Simulation summary

## melt-quenched amorphous InGaZnO4 (quench rate 3 K/ps), Zn atom (bonded to 4 O; 3.47 Å from the defect) at interstitial H (charge +1; as a hydroxyl; nearest metals Zn at 2.4 Å, Zn at 2.4 Å, In at 2.6 Å, Zn at 2.7 Å and In at 2.9 Å)
r²SCAN results
remark: such values missed their lab check; a learned potential made the glass
quadrupole coupling C_Q of ⁶⁷Zn: -16.9 MHz
field-gradient asymmetry η: 0.18